Simulation summary

formula, symmetry, system, method, remark, result
HfPb2GeO6, "R3m, No. 160", -, "Meep, on r2SCAN with the gap of HSE06", -, efficiency η of a metalens zone (λ = 532 nm) 54 %
MgAg2Te2, "P4_2/nmc, No. 137", -, DD-r2SCANH with spin-orbit coupling, -, offset of the lowest direct gap above the band gap computed with DD-r²SCANH 0.00 eV
Ir6La4O19, "I23, No. 197", -, HSE06, -, computed band-gap energy 0.7 eV
Ga4SiO8, C2/m, -, r²SCAN, -, ρ 5.32 g/cc; energy relative to competing phases 65 meV/atom; cohesion energy 5.22 eV atom⁻¹
AlLaF6, "R-3m, No. 166", -, r²SCAN, -, bulk modulus B0 122 GPa
ScLaSe3, "Pnma, No. 62", temperature: 300, r²SCAN, -, "κph ∥ c (300 K, BTE, r2SCAN) 1.36 W m⁻¹ K⁻¹"
ZrRaS3 (10-10), "P6_3/mmc, No. 194", -, r2SCAN+rVV10, -, ionization potential (IP) 4.6 eV
CaZn2Al2Ge2, P-6m2, -, r²SCAN, -, V/N 21 Å³/atom
Be2Ir, "I4/mmm, No. 139", -, rev-vdW-DF2, -, V/N 10 Å³/atom
Ti3Bi2O9, "Cc, No. 9", -, r2SCANh, -, enthalpy of formation -2.6 eV atom⁻¹
Re2TlKO8, "P-1, No. 2", -, r²SCAN, without LO-TO splitting, highest phonon wavenumber at q = 0 (without LO–TO splitting) 992 1/cm
Ba2Te7O16, "C2, No. 5", -, PBE0, -, enthalpy of formation -1.3 eV atom⁻¹